Calculated properties

first transition state for Ga–N bond cleavage in GaCl2(H2O)-NH2 (GaN cluster model) by HF in water, 3 further explicit waters, etchant at 1 mol/L, a path on which the metal first binds the new group; at this point: Ga-F forms and H transfer by B3LYP-D4/C-PCM -> Ga-N distance (bond to the leaving group) 2.005 Å, magnitude of the imaginary frequency 139 cm-1, Ga-F distance (forming bond) 2.235 Å, angle between the forming bond and the bond to the leaving group 80 degrees
reaction intermediate for cleavage of the Ga–N bond in Ga(OH)2(H2O)-NH2 (GaN cluster model) by HCl in aqueous solution, 3 further explicit waters, etchant at 1 mol/L, its parts already together, a path on which the metal first binds the new group; at this point: with the bond whole and a new group other than water on the metal by B3LYP-D4/C-PCM -> Ga-N distance (bond to the leaving group) 1.984 Å, Ga-Cl distance (new bond) 2.218 Å, angle between the new bond and the bond to the leaving group 109 degrees
intermediate in the aqueous cleavage of the Ga-N bond of [Ga(OH)3-NH2]⁻ (a cluster model of GaN in an alkali) by HF, 3 further explicit waters, etchant at 1 mol/L, a path on which the metal first binds the new group; at this point: with the bond whole and a new group other than water on the metal by B3LYP-D4/C-PCM -> Ga-N distance (bond to the leaving group) 2.123 Å, Ga-F distance (new bond) 1.978 Å, angle between the new bond and the bond to the leaving group 177 degrees
the first transition state in the aqueous cleavage of the Ga-N bond of Ga(OH)2(H2O)-NHGa(OH)2(H2O) (a cluster model of GaN) by HF2⁻ with NH4⁺, 3 further explicit waters, etchant at 1 mol/L, its parts already together, a path on which the metal first binds the new group; at this point: Ga-F forms by B3LYP-D4/C-PCM -> Ga-N distance (bond to the leaving group) 1.958 Å, magnitude of the imaginary frequency 116 cm-1, Ga-F distance (forming bond) 2.479 Å, angle between the forming bond and the bond to the leaving group 80 degrees